Simulation summary

| Compound | Space group | System | Theory | Remark | Result |
|---|---|---|---|---|---|
| Si | Fd-3m | ordered alloy with boron at a site fraction x = 1/16 on the silicon sublattice, Si15B (F-43m), uncharged cell, stretched in the [111] direction with all other strains free to relax | HSE06 on r2SCAN geometries | not checked against measurements; a rough estimate, from a coarse k-mesh; earlier instabilities weren't tested | theoretical tensile strength (estimated at the strain of the r2SCAN stress peak) 23.5 GPa |
| GeS2 in the amorphous state | - | one H2 molecule, single-cell bottleneck, center-to-nearest-atom distance 2.47 Å in the pristine glass, closest approach 2.48 Å between H and S, evaluated at the transition state | r2SCAN+rVV10 | a learned potential made the glass | net AIM charge on the molecule -0.02 e; molecular bond length 0.746 Å; Δr_max of the host atoms 0.40 Å; strain energy stored in the glass 0.12 eV |
| O vacancy with 2 Al in place of 2 Hf beside it near the interface of monoclinic HfO2(001) on amorphous SiO2 | - | 0.7 Å from interface 1 in m-HfO2 | HISS | one site in one model; a hybrid's energy for a metal is a doubtful reference; not checked against measurements | passivation reaction energy (negative if exothermic) exchanging atoms with fcc Al and hcp Hf (Fermi level at mid-gap of monoclinic HfO2) 4.19 eV |
| methylated amorphous SiO2 with 2.8 Si-CH3/nm² and 1.4 OH/nm² (model of SiOCH) | - | reaction Mo(CO)6 → Mo(CO)5* + CO, 1.45 nm² surface unit cell, gas-phase pressure of 10 Pa | transition-state theory on HSE06-D3(BJ)//r2SCAN+rVV10 | r2SCAN+rVV10 missed its lab check on sticking probabilities; one patch of a glass that a learned potential made; the slab may have a lower form | Arrhenius Ea of the reaction from the adsorbed state at 250 °C 1.33 eV; log10(k/s⁻¹) from the adsorbed state at 250 °C 0.8; log kb (base 10, backward reaction, s⁻¹) at 250 °C 10.1; log10 of the reaction probability at 250 °C -10.4 |
| initially unpassivated, dimerized diamond (100) in the symmetric (2×1) structure, after adsorbing 15.8 oxygen atoms per nm² | - | removal of one surface atom as CO2(g), 1.01 nm² surface cell | rev-vdW-DF2//r2SCAN+rVV10 | not checked against measurements; a rebuilt layer, which a real surface needn't reach; an upper bound; r2SCAN+rVV10's magnetism here may be an artefact | lowest removal energy found among the sites, with any ligands supplied by the surface 3.31 eV |
| elementary step HN(CH3)2* → N(CH3)2* + H* on Si-terminated MoSi2(10-11) (hexagonal phase) | - | - | harmonic transition-state theory on optB88-vdW//rev-vdW-DF2 | the same calculation in rev-vdW-DF2 missed its lab check on barriers | log10 k_fwd (s⁻¹) at 200 °C 5.6; log10 k_fwd (s⁻¹) at 300 °C 7.0; log10 k_fwd (s⁻¹) at 400 °C 7.9; log10 kb (s⁻¹ per site, unit coverages) at 300 °C 3.9; common logarithm of the reaction probability per molecule striking the surface from the gas at 300 °C -0.2 |
| gaseous TaF5(NMe3) | - | name: pentafluoro(trimethylamine)tantalum | ωB97X-D3(BJ) | - | net atomic charge of tantalum in the Hirshfeld scheme 0.87 e; min. signed Hirshfeld charge on one F atom -0.23 e; maximum F partial atomic charge (Hirshfeld) -0.21 e; Hirshfeld charge on the trimethylamine ligand 0.28 e |
| ZnInGaO4 | R3m | Zr_In, ordered model, q = +1, n_def = 1×10²⁰ cm⁻³, T = 300 K, BTE-RTA without phonon-carrier scattering | PBEsol (partly with r2SCAN force constants) + T-matrix and Boltzmann transport | the same calculation in r2SCAN missed its lab check on dopants that give free carriers; the defect's scattering is probably a little low; the change in the bonds probably reaches beyond the atoms calculated; the real, disordered material conducts heat much less well | phonon frequency f_50 at 50% of the accumulated κph 1.6 THz; MFP at the 50% point of the phonon thermal conductivity accumulation function 210 nm |
| *NH3 + *I → *NH2 + *HI on Cu(111) | - | - | harmonic transition-state theory on RPBE//rev-vdW-DF2 | only an estimate, as no saddle converged | log10(kf/s⁻¹) at 200 °C, per site at unit coverages -9.0; log10(kf/s⁻¹) at 300 °C, per site at unit coverages -5.2; log10(kf/s⁻¹) at 400 °C, per site at unit coverages -2.5; log10 kb (s⁻¹ per site, unit coverages) at 300 °C 12.3 |
| reaction Al(CH3)(Cp)* → Al(CH3)* + (Cp)* on Al-terminated RuAl(100) | - | - | optB88-vdW//rev-vdW-DF2 | this method puts whole depositions too far uphill | ΔE_rxn (species adsorbed separately) 0.35 eV |
| β-Ga2O3(100) slab in vacuum (6 cation layers, bulk space group C2/m) | - | 2 HCl adsorbed per side per 35 Å², (2×1) surface unit cell, indices of the 12.2 × 3.0 × 5.8 Å bulk cell | PBEsol on r2SCAN+rVV10 geometries | not checked against measurements | surface energy per unit area (mean of both faces, relative to the crystal and free HCl at 0 K) -0.13 J/m2; energy relative to the bulk β (C2/m) phase and free HCl at 0 K -24.7 meV per cation; adsorption energy per HCl relative to the bare film (negative if favorable) -0.799 eV |
| reaction Ru(CH2CHCH2)2(cod)* → Ru(CH2CHCH2)2* + cod* on Ru(0001) | - | cod: 1,5-cyclooctadiene | harmonic transition-state theory on RPBE//rev-vdW-DF2 | it probably has a faster way to split; only an estimate, as no saddle converged; the reactant is unbound in this method, so this means little | log10 k_fwd (s⁻¹) at 200 °C -2.8; log10 k_fwd (s⁻¹) at 300 °C 0.3; log10 k_fwd (s⁻¹) at 400 °C 2.4 |